DFT results

* NbMnNiAl in No. 216, fixed NbMnIrAl cell: r2SCAN+rVV10 density of states within about 0.2 eV of the Fermi level 1.236 states/eV per atom, mean Fermi velocity 1.962 10⁵ m/s, spin polarisation near the Fermi level -53.45 %, largest spin moment on one atom 2.643 μB
* La3FeIn in Pm-3m: PBEsol+SOC density of states within about 0.2 eV of the Fermi level 0.816 states/eV per atom